Calculated properties

* InGaZnO4 with an amorphous structure, O atom (bonded to 2 In, 1 Ga and 1 Zn; 3.60 Å from the defect) at interstitial H (charge +1; as a hydroxyl; nearest metals Zn at 2.3 Å, In at 2.5 Å, Zn at 2.6 Å, Ga at 2.6 Å and Zn at 2.8 Å): HSE06 on r²SCAN geometries (remark: such values missed their lab check; a learned potential made the glass; the sign means little, as η is near 1) ¹⁷O quadrupole coupling C_Q (eQV_zz/h) 2.79 MHz